DFT results

HSE06 on r2SCAN+rVV10 geometries run on rs-ZnO with 4.17 cation% Li and 4.17 cation% Ga, stress-free, Zn44Li2Ga2O48 SQS supercell, one configuration (remark: the same calculation in r2SCAN+rVV10 missed its lab check) finished: energy relative to the wurtzite phase = 241.1 meV per formula unit
transition-state theory on RPBE//r2SCAN+rVV10 run on bare monoclinic HfO2(-111), etch step CH3Cl(g) → CH3 (on 1 O) + Cl (on 1 Hf) (CH3Cl breaking its C-Cl bond), 1.31 nm² cell (remark: not checked against measurements) finished: log10 of the rate of crossing the barrier in s⁻¹ (from the gas at 1 Torr, per free site, 25 °C) = -25.1, log10 of the rate of crossing the barrier in s⁻¹ (from the gas at 1 Torr, per free site, 250 °C) = -13.6, log10 of the rate of crossing the barrier in s⁻¹ (from the gas at 1 Torr, per free site, 600 °C) = -7.3
CCSD(T) with measured sublimation enthalpies run on reaction Ru(EtCp)(dmpd)(g) + 6 HCHO(g) → Ru(s) + 7 C2H2(g) + 6 CO(g) + 9 H2(g), dmpd: 2,4-dimethylpentadienyl finished: reaction enthalpy at 298 K = 15.30 eV
r²SCAN run on amorphous In-Ga-Zn oxide (In:Ga:Zn = 5:1:3), O atom (bonded to 2 In and 1 Zn; to 3 In and 1 Zn without the defect; 3.30 Å from the defect) at an O vacancy (charge +2; the missing O was bonded to 3 In and 1 Zn; nearest metals Zn at 2.1 Å, In at 2.5 Å, In at 2.8 Å, In at 2.9 Å and Zn at 3.2 Å) (remark: such values missed their lab check; a learned potential made the glass; includes a lasting rearrangement of the glass) finished: quadrupole coupling C_Q of ¹⁷O = 4.81 MHz, field-gradient asymmetry η = 0.74
r²SCAN run on amorphous mixed oxide of indium, gallium and zinc in the atomic proportions 3:2:1, In atom (bonded to 5 O; 3.48 Å from the defect) at interstitial H (charge -1; as H on metal; nearest metals Ga at 1.6 Å, In at 2.5 Å, In at 2.7 Å, Ga at 3.2 Å and Ga at 3.3 Å) (remark: such values missed their lab check, which had only other elements; a learned potential made the glass; usually not the lowest form at this charge; includes a lasting rearrangement of the glass) finished: quadrupole coupling C_Q of ¹¹⁵In = -190 MHz, field-gradient asymmetry η = 0.81
RPBE-D3//r2SCAN+rVV10 run on AlMe2Cl adsorbed on bare amorphous InGaZnO4, coverage 0.86 per nm², intact (remark: not checked against measurements; one small patch, and a learned potential made the glass; at best metastable, as a reacted form is lower in r2SCAN+rVV10) finished: adsorption energy (against half a free [AlMe2Cl]2 molecule) = -1.96 eV
transition-state theory on ωB97M-V//r2SCAN+rVV10 run on methyl-functionalized amorphous SiO2 (model of SiOCH) with 2.8 Si-CH3/nm² and 1.4 OH/nm², reaction C4H12NSi* + H2O → C4H13NOSi + H* at a full inhibitor layer of bis(dimethylamino)dimethylsilane (bound by SiMe2(NMe2)2 + H* → SiC4H12N* + C2H7N; 0.7 per nm²), 10 Pa gas pressure, 1.45 nm² cell (remark: r2SCAN+rVV10 missed its lab check on layers' densities and losses; one patch of a glass that a learned potential made; the slab may have a lower form) finished: Arrhenius activation energy of the reaction from the adsorbed state (250 °C) = 1.60 eV, log10 of the rate constant of the reaction from the adsorbed state in s⁻¹ (250 °C) = -5.6, log10 of the reverse rate constant in s⁻¹ (250 °C) = -2.9, Arrhenius activation energy of desorption of the gaseous product (250 °C) = 0.74 eV, log10 of the rate constant of desorption of the gaseous product in s⁻¹ (250 °C) = 11.1, log10 of the reaction probability per collision (250 °C) = -18.2
HSE06 run on C on Si's site near the interface of nitrided SiO2 on 4H-SiC(11-20), 0.9 Å into the 4H-SiC from interface 2, at a site bonded to 1 C + 2 N + 1 O (remark: one site in one model) finished: net spin moment (charge state -2) = 0.00 μB, length of the C atom's shortest bond, to O (charge state -2) = 1.422 Å, intrinsic atomic orbital (IAO) charge of the C atom (charge state -2) = -0.02 e
PBEsol run on rutile TiO2 with 1 Mg for Ti and 1 O vacancy in 8 formula units, lowest arrangement found, (101) film clamped to the lattice of IrO2, space group P1, the ideal rutile cell's axes (remark: not checked against measurements; for one orientation of the dopants; the cell is polar, so this may be a frozen ferroelectric's response; undoped rutile TiO2 comes out much too soft; includes local shifts around the defects) finished: ionic polarization from formal charges = 15.7 μC/cm²
rev-vdW-DF2//r2SCAN+rVV10 run on fluorinated (-111)-oriented slab of monoclinic HfO2 with 18.3 × 10¹⁴ fluorine atoms per cm², reaction Hf* + 4 F* + 3 HNMe2(g) → Hf vacancy + HfF(NMe2)3(g) + 3 HF(g) at a top Hf atom (originally bonded to already come out onto the surface, 6.3 Å from its site, and has 6 F), on a reconstructed surface, cell area 1.31 nm² (remark: r2SCAN+rVV10 missed its lab check on which materials etch; the surface has many rebuilt forms, and lower ones may exist; the surface is metastable, as it has a lower form) finished: overall reaction energy per atom removed = 5.55 eV
r2SCAN on r2SCAN+rVV10 geometries run on organosilicate glass (SiCOH) with 25% of its bridges as Si-CH2-Si (Si32C16O48H32 model), reaction Si-C + HCl → Si-Cl + H-C of one molecule with one Si-C bond, a single typical 1.85 Å bond between the attacked Si (bound to 2 O, 2 C) and the leaving C (bound to 2 H, 2 Si, angles to the bond 110°, 110°, 111°) (remark: barely checked against measurements; the glass is a bond-switching model; probably about 0.2 eV too low, to judge by coupled cluster on molecules) finished: transition-state energy (relative to the free gas and the empty glass) = 1.78 eV, activation barrier (from the molecule's lowest state beside the bond) = 2.05 eV
PBE0-D3(BJ)//ωB97X-D3(BJ) run on gaseous CF3COOH, name: trifluoroacetic acid (remark: not checked against measurements; the ion is at best metastable) finished: anion vertical detachment energy = 1.31 eV
r2SCAN-D4//ωB97X-D3(BJ) run on intermediate of the gas-phase protolysis Ru(EtCp)(dmpd) + HI → Ru(EtCp)I + Hdmpd, singlet, whose only reacting bonds are the old Ru-C and the new H-C; Hdmpd: 2,4-dimethyl-1,3-pentadiene, dmpd: 2,4-dimethylpentadienyl (remark: not checked against measurements) finished: enthalpy at 298 K relative to the separated reactants = -13.5 kJ/mol
HSE06+D3(BJ)//r2SCAN+rVV10 run on adsorbed Rh2 cluster on the basal plane of monolayer 1T-PtSe2, unreacted adsorbed state (remark: the same calculation in r2SCAN+rVV10 missed its lab check; rests on an intact structure that is metastable against reacting with the surface) finished: energy of the heaped or upright form less the flat-lying form = 1.36 eV
r²SCAN run on amorphous In-Ga-Zn oxide (In:Ga:Zn = 1:3:2), In atom (with a share of the trapped electrons; neighbours O at 2.15, 2.22, 2.23 and 2.36 Å; nearest metal Zn at 2.52 Å; 2.73 Å from the defect) at an O vacancy holding one H (charge -1; as H on metal; the missing O was bonded to 1 In, 1 Ga and 2 Zn; nearest metals Ga at 1.5 Å, Zn at 1.9 Å, Zn at 2.6 Å, In at 2.7 Å and Ga at 3.6 Å) (remark: a learned potential made the glass; it may ionize in a larger cell; metals trap two of the electrons, and in HSE06 such forms are almost never as stable as charge +1) finished: gain of s electrons in the atom's sphere (relative to the same atom without the defect) = 0.15
PBE0-D3(BJ) run on gas-phase reaction W(NEtMe)6 → W(NEtMe)5 + NEtMe finished: W-N distance to the leaving ligand in the reactant = 2.031 Å, total Wiberg-Mayer bond order to the leaving ligand = 0.86, relaxed force constant of the bond that breaks = 270 N/m, Bader charge on the leaving ligand in the reactant = -0.46 e, electronic dissociation energy to unrelaxed fragments = 329 kJ/mol
LAK run on tetragonal dimolybdenum nitride, r2SCAN-relaxed structure (remark: the lattice has imaginary phonons at 295 K in one or more functionals) finished: product ρλ of resistivity and mean free path (constant mean free path, along a) = 8.04 ×10⁻¹⁶ Ω m², product ρλ of resistivity and mean free path (constant mean free path, along c) = 8.93 ×10⁻¹⁶ Ω m², product ρλ of resistivity and mean free path (constant mean free path, from the conductivity's mean over directions) = 8.32 ×10⁻¹⁶ Ω m²
r2SCAN+rVV10 with HSE06 band edges run on 2H-molybdenum(IV) sulfide, interstitial Ti atom (Ti_i), chemical potentials referenced to the elemental phases (remark: a lower state may be missing; not checked against measurements) finished: formation energy with Fermi level in mid gap = 0.32 eV, most stable charge with Fermi level in mid gap = 2 e
ωB97M-V/SMD//B3LYP-D4 with no outer waters run on aqueous [Ru(C2H3O3)(H2O)4]²⁺, octahedral, doublet, ligand bound by 1 alcohol OH and 1 carboxyl O, protonated at coordinated alcohol O; ligand, in any protonation state: glycolate finished: intrinsic atomic orbital charge on Ru = 1.41 e, intrinsic atomic orbital charge on the glycolate ligand = -0.37 e, mean intrinsic atomic orbital charge per water ligand = 0.24 e, intrinsic atomic orbital charge on the most positive H = 0.456 e, spin population on Ru = 0.91
PBE0-D3(BJ)/SMD//B3LYP-D4 run on aqueous cleavage of the Si-H bond of Si(SiH3)3-H (a cluster model of silicon) by HF with H3O⁺, 3 extra explicit H2O, [preassociated etchant] = 1 M, direct route, no adduct (remark: this method missed its lab check) finished: Gibbs energy of the reactant complex relative to the separated reactants (25 °C) = 32.0 kJ/mol, Gibbs energy of the transition state relative to the separated reactants (Si-F forms, Si-H breaks and 3 H transfers, 25 °C) = 113.5 kJ/mol, Gibbs energy of the product complex relative to the separated reactants (25 °C) = -8.6 kJ/mol
HSE06 ΔSCF run on SiO2 on Si(001) (model 3), Si atom (bonded to 3 Si at 2.35 to 2.50 Å; 2.1 Å from the defect's centre; 3.7 Å into the Si from the interface) at a Si vacancy (charge 0; 4.8 Å into the Si from the interface) in a stack (remark: atoms' shifts narrowly missed their lab check; one small model of the interface; the frozen core made Si's shifts 12% too large in test molecules) finished: core-level Si 2p binding-energy shift (relative to the mean line inside the Si without the defect) = 0.25 eV
r2SCAN molecular dynamics run on pristine Pt(111), one impact of a neutral 6.8 eV Xe atom, angle to normal: 45°, impact parameters: 1.09 Å and 1.00 Å (two top-layer Pt atoms), slab temperature: 0 K, depth origin: topmost host atom, positive downward (remark: one trajectory, not a mean) finished: depth of the projectile (at 1.3 fs) = -4.34 Å, depth of the projectile (at 24 fs) = -3.83 Å, depth of the projectile (at 44.4 fs) = -3.37 Å, depth of the projectile (at 64.9 fs) = -2.91 Å, depth of the projectile (at 85.7 fs) = -2.46 Å, depth of the projectile (at 107.9 fs) = -2.05 Å
optB86b-vdW on r2SCAN geometries run on elemental tantalum (Im-3m, no. 229), vacancy-assisted Na migration, substituting for Ta, as a complex with a vacant Ta site (remark: the same calculation in r2SCAN missed its lab check on differences between solutes) finished: activation energy of diffusion with equilibrium vacancies = 3.45 eV, activation energy of diffusion at a fixed vacancy concentration = 0.27 eV
LC-ωPBE-D3(BJ)/SMD//B3LYP-D4 with no outer waters run on the aqueous conversion of [Zr(OH)2(H2O)6]²⁺ (dodecahedral, singlet) to [Zr(OH)2(H2O)4]²⁺ (octahedral, singlet), balanced by liquid water (remark: not checked against measurements) finished: standard Gibbs energy change at 25 °C = -20.5 kJ/mol